Calculated properties

SnIn4Sb in P4/mmm was studied in PET-OMat-S (machine-learned potential), where its lowest Γ-point phonon frequency excluding acoustic modes (imaginary reported as negative) equals -27.52 cm^-1. Within r²SCAN, Ga2ZnLa3 in P4/mmm is found to have a lowest Γ-point phonon frequency excluding acoustic modes (imaginary reported as negative) of 59.09 cm^-1. GaNbO4 in C2/m was studied in PET-MAD-S 1.6 (machine-learned potential), where its lowest Γ-point phonon frequency excluding acoustic modes (imaginary reported as negative) equals 105.9 cm^-1. B2 CoAl in Pm-3m (+2% biaxial strain in the (111) plane) was studied in PBEsol, where its lowest Γ-point phonon frequency excluding acoustic modes (imaginary reported as negative) equals 307.4 cm^-1. Within r²SCAN, In3Sc5N8 in Immm is found to have a lowest Γ-point phonon frequency excluding acoustic modes (imaginary reported as negative) of 119.3 cm^-1, an isotropic average of the lattice thermal conductivity tensor at room temperature of 13.76 W m⁻¹ K⁻¹ and a direction-averaged lattice contribution to the thermal conductivity at room temperature with every element isotopically pure of 13.77 W m⁻¹ K⁻¹. Within HSE06, AlCu2Ni in F-43m is found to have a lowest Γ-point phonon frequency excluding acoustic modes (imaginary reported as negative) of 168.4 cm^-1. Within PBEsol, zinc-blende SiGe (+3.6% shear, axes [001] and [110]) is found to have a lowest Γ-point phonon frequency excluding acoustic modes (imaginary reported as negative) of 399.9 cm^-1, an isotropic average of the lattice thermal conductivity tensor at room temperature of 102.5 W m⁻¹ K⁻¹ and a direction-averaged lattice contribution to the thermal conductivity at room temperature with every element isotopically pure of 139.7 W m⁻¹ K⁻¹. Within PBEsol, AgInSn in R-3m is found to have a lowest Γ-point phonon frequency excluding acoustic modes (imaginary reported as negative) of 38.32 cm^-1. MoLuO4Br in P-1 (+1.6% axial strain along [001] at fixed cross-section) was studied in r²SCAN, where its lowest Γ-point phonon frequency excluding acoustic modes (imaginary reported as negative) equals 52.71 cm^-1. Within r²SCAN, ScHf2N in P63/mmc (+2.4% axial strain in the [11-20] direction) is found to have a lowest Γ-point phonon frequency excluding acoustic modes (imaginary reported as negative) of 39.51 cm^-1. Within optPBE-vdW, TeSe2 in C2/m is found to have a lowest Γ-point phonon frequency excluding acoustic modes (imaginary reported as negative) of -69.29 cm^-1. Within r2SCAN+D3(BJ)-ATM, NbSrNO2 in P4mm (+4.5% shear, axes [100] and [001]) is found to have a lowest Γ-point phonon frequency excluding acoustic modes (imaginary reported as negative) of 137.1 cm^-1, an ε_∞ (isotropic average) of 5.063 and a polarization-averaged long-wavelength refractive index of 2.250. cubic perovskite MoBaO3 in Pm-3m was studied in PBEsol, where its lowest Γ-point phonon frequency excluding acoustic modes (imaginary reported as negative) equals 138.9 cm^-1. Within LDA, L12 Rh3V (+2.4% axial strain in the [001] direction) is found to have a lowest Γ-point phonon frequency excluding acoustic modes (imaginary reported as negative) of 120.4 cm^-1. Within r²SCAN, Pt2CaSrGe6 in Amm2 (using the BaSrPt2Ge6 cell parameters) is found to have a lowest Γ-point phonon frequency excluding acoustic modes (imaginary reported as negative) of 74.04 cm^-1. TiPS in Immm was studied in PBEsol, where its lowest Γ-point phonon frequency excluding acoustic modes (imaginary reported as negative) equals 174.2 cm^-1. Within PET-OMAD-S (machine-learned potential), Pb5ZnSe2Te4 in P3m1 is found to have a lowest Γ-point phonon frequency excluding acoustic modes (imaginary reported as negative) of -25.04 cm^-1. Within rVV10, Si2Te3 in R-3m (on the lattice of Ge2Te3) is found to have a lowest Γ-point phonon frequency excluding acoustic modes (imaginary reported as negative) of 44.34 cm^-1. VPt in P4/mmm (+2% uniaxial strain along [001]) was studied in HSE06, where its lowest Γ-point phonon frequency excluding acoustic modes (imaginary reported as negative) equals 165.8 cm^-1. AuPS2 in Pm (under biaxial strain of -1% in the (100) plane) was studied in rev-vdW-DF2, where its lowest Γ-point phonon frequency excluding acoustic modes (imaginary reported as negative) equals 93.25 cm^-1. Within PET-MAD-S 1.6 (machine-learned potential), WCaF6 in P312 (using the SrWF6 cell parameters) is found to have a lowest Γ-point phonon frequency excluding acoustic modes (imaginary reported as negative) of 84.05 cm^-1. InZnAgSe3 in Cm was studied in PBEsol, where its lowest Γ-point phonon frequency excluding acoustic modes (imaginary reported as negative) equals 32.57 cm^-1, its isotropic average of the lattice thermal conductivity tensor at room temperature equals 2.510 W m⁻¹ K⁻¹ and its direction-averaged lattice contribution to the thermal conductivity at room temperature with every element isotopically pure equals 2.524 W m⁻¹ K⁻¹. Within r²SCAN, cubic tin dioxide in Pa-3 (+2.25% shear, axes [110] and [001]) is found to have a lowest Γ-point phonon frequency excluding acoustic modes (imaginary reported as negative) of 103.3 cm^-1. Within r²SCAN, Au2SrBa4S7O in Cm is found to have a lowest Γ-point phonon frequency excluding acoustic modes (imaginary reported as negative) of 33.69 cm^-1.